First-principles data

We ran LAK ΔSCF on r²SCAN geometries on the nearest metal to an H on metal at an O vacancy holding one H (charge +1) in amorphous In-Ga-Zn oxide (In:Ga:Zn = 2:1:1) (remark: not checked against measurements; a learned potential made the glass; some sites include a lasting rearrangement of the glass) and found that its scatter (1σ) of the core-level In 3d binding-energy shift (over 9 sites where that is In) is 0.22 eV and its scatter (1σ) of the core-level Zn 2p binding-energy shift (over 7 sites where that is Zn) is 0.24 eV.
When a metal with a share of the trapped electrons at interstitial H (charge -1; with two electrons trapped on metals) in amorphous oxide with a metal composition of In:Ga:Zn = 2:1:2 is calculated with HSE06 ΔSCF on r²SCAN geometries (remark: not checked against measurements; a learned potential made the glass; most sites may ionize in a larger cell; some sites aren't minima in HSE06; most sites include a lasting rearrangement of the glass; most sites are probably less stable than at charge +1), the scatter (1σ) of the core-level In 3d binding-energy shift (over 34 sites where that is In) is 0.27 eV.